{"formula": "FeNi5Al2", "sg": "Pbam", "case": "pair: Al Fe", "xc": "PET-OMATPES, in a cluster expansion on structures that the potential relaxed and DFT didn't", "order–disorder transition temperature from an MLIP-based cluster expansion [K]": 770, "antisite concentration at 1000 K from a cluster expansion fitted to a machine-learned potential [%]": 34.7, "ordering energy ΔE_ord (CE trained on ML potential energies) [meV atom⁻¹]": 17}
{"formula": "cubic Zr3Al", "sg": "#221", "xc": "PET-MAD, in a cluster expansion on structures that the potential relaxed and DFT didn't", "order–disorder transition temperature from an MLIP-based cluster expansion [K]": 3400, "temperature of complete disorder from a cluster expansion fitted to a machine-learned potential [K]": 3460, "antisite concentration at 1000 K from a cluster expansion fitted to a machine-learned potential [%]": 0.0, "ordering energy ΔE_ord (CE trained on ML potential energies) [meV atom⁻¹]": 169}